{"compound": "CuAgY", "space_group": "I4mm", "system": "Sr-on-Y substitution (Sr_Y), substituted fraction x = 1/9", "method": "mBEEF", "density of states within about 0.4 eV of the Fermi level [states/eV per atom]": 0.389}
{"compound": "Al2Ag6La", "space_group": "P4/mmm", "system": "Sn-on-Al substitution (Sn_Al), substituted fraction x = 1/8", "method": "r2SCAN+SOC", "density of states within about 0.4 eV of the Fermi level [states/eV per atom]": 0.386}
{"compound": "IrFe3Sc2", "space_group": "R-3m", "method": "OFR2", "density of states within about 0.4 eV of the Fermi level [states/eV per atom]": 0.713, "spin polarisation near the Fermi level [%]": -8.63, "largest spin moment on one atom [μB]": 2.366}
{"compound": "Si5C7", "space_group": "Pmm2", "system": "neutral Si vacancy (V_Si) (site 2 of 5), calculated in a cell of 48 atoms", "method": "LDA", "density of states within about 0.4 eV of the Fermi level [states/eV per atom]": 0.021}
{"compound": "AuRu2Nb2", "space_group": "P4/mbm", "system": "neutral Ru-on-Nb antisite (Ru_Nb), calculated in a cell of 30 atoms", "method": "HSE", "density of states within about 0.4 eV of the Fermi level [states/eV per atom]": 0.498}
{"compound": "InSc3C", "space_group": "R-3m", "method": "GGA-PBEsol", "remark": "doubtful: the average over energy may be far from the value at the Fermi level itself, and can even change the other way", "density of states within about 0.4 eV of the Fermi level [states/eV per atom]": 0.325}
{"compound": "ScRhCoIn", "space_group": "F-43m", "system": "neutral Sc vacancy, 32-atom cell", "method": "GGA-PBEsol", "density of states within about 0.4 eV of the Fermi level [states/eV per atom]": 0.625}
{"compound": "PtFe3", "space_group": "Pm-3n", "system": "Pd-on-Pt substitution (Pd_Pt), substituted fraction x = 1/8", "method": "GGA-PBEsol", "density of states within about 0.4 eV of the Fermi level [states/eV per atom]": 0.886, "spin polarisation near the Fermi level [%]": -44.15, "net spin moment of the cell [μB]": 67.88, "largest spin moment on one atom [μB]": 2.728}
{"compound": "Al7Cr", "space_group": "Fm-3m", "system": "neutral He in an interstitial position (He_i), calculated in a cell of 32 atoms", "method": "rev-vdW-DF2", "density of states within about 0.4 eV of the Fermi level [states/eV per atom]": 0.490, "spin polarisation near the Fermi level [%]": 0.65, "net spin moment of the cell [μB]": 6.5, "largest spin moment on one atom [μB]": 2.489}
{"compound": "Al3Cu2", "space_group": "P-3m1", "system": "Nb-on-Cu substitution (Nb_Cu), substituted fraction x = 1/18", "method": "HSE", "density of states within about 0.4 eV of the Fermi level [states/eV per atom]": 0.225}
{"compound": "CuInGa4O8", "space_group": "F-43m", "method": "r²SCAN", "density of states within about 0.4 eV of the Fermi level [states/eV per atom]": 0.474, "spin polarisation near the Fermi level [%]": -13.74, "largest spin moment on one atom [μB]": 0.074}
{"compound": "Ba2Pt5Au5", "space_group": "Pmmm", "system": "Hg substituting for Au (next to 2 Au and 4 Pt), 10% Hg", "method": "r2SCAN+SOC", "density of states within about 0.4 eV of the Fermi level [states/eV per atom]": 0.428}
{"compound": "Co6NbTi", "space_group": "Fm-3m", "method": "LDA", "density of states within about 0.4 eV of the Fermi level [states/eV per atom]": 1.321}
{"compound": "Pd9Mn2Y", "space_group": "P4/mmm", "system": "Zn-on-Mn substitution (Zn_Mn), substituted fraction x = 1/4", "method": "OFR2", "remark": "not the ground state", "density of states within about 0.4 eV of the Fermi level [states/eV per atom]": 0.804, "spin polarisation near the Fermi level [%]": -1.19, "net spin moment of the cell [μB]": 12.95, "largest spin moment on one atom [μB]": 4.005}
{"compound": "Mn2Fe4PdNi5", "space_group": "P2/m", "system": "neutral Fe vacancy (next to 2 Fe, 2 Mn and 8 Ni), 24-atom cell", "method": "r²SCAN", "remark": "doubtful: it relaxed to a cell whose proportions differ from the given one's by over 8%", "density of states within about 0.4 eV of the Fermi level [states/eV per atom]": 0.528, "spin polarisation near the Fermi level [%]": -42.76, "net spin moment of the cell [μB]": 44.77, "largest spin moment on one atom [μB]": 3.907}
{"compound": "Zn2Ni3Hf", "space_group": "P-3m1", "method": "LDA", "density of states within about 0.4 eV of the Fermi level [states/eV per atom]": 0.591}
{"compound": "TiO", "space_group": "Pm", "system": "S-on-O substitution (S_O) (site 1 of 9), substituted fraction x = 1/18", "method": "LDA", "density of states within about 0.4 eV of the Fermi level [states/eV per atom]": 0.387}
{"compound": "Cr4CoCuS8", "space_group": "F-43m", "method": "mTASK", "density of states within about 0.4 eV of the Fermi level [states/eV per atom]": 0.242, "spin polarisation near the Fermi level [%]": 84.05, "largest spin moment on one atom [μB]": 3.382}
{"compound": "CoB", "space_group": "Cmcm", "method": "mBEEF", "density of states within about 0.4 eV of the Fermi level [states/eV per atom]": 0.384}
{"compound": "Mg3Ru", "space_group": "I4/mmm", "system": "neutral Mg vacancy (site 3 of 3), 32-atom cell", "method": "HSE", "density of states within about 0.4 eV of the Fermi level [states/eV per atom]": 0.429}
{"compound": "NiCo7", "space_group": "Fm-3m", "method": "HSE", "density of states within about 0.4 eV of the Fermi level [states/eV per atom]": 0.460, "spin polarisation near the Fermi level [%]": -51.38, "largest spin moment on one atom [μB]": 2.151}
{"compound": "Cu5Pt6As", "space_group": "Immm", "method": "HSE", "density of states within about 0.4 eV of the Fermi level [states/eV per atom]": 0.295}
{"compound": "LuAgSn", "space_group": "P31m", "system": "Ga substituting for Sn (next to 3 Ag and 6 Lu), 1 in 9", "method": "r²SCAN", "density of states within about 0.4 eV of the Fermi level [states/eV per atom]": 0.226}
{"compound": "RhGaSb", "space_group": "F-43m", "system": "neutral Ga-on-Sb antisite, 24-atom cell", "method": "GGA-PBEsol", "density of states within about 0.4 eV of the Fermi level [states/eV per atom]": 0.449}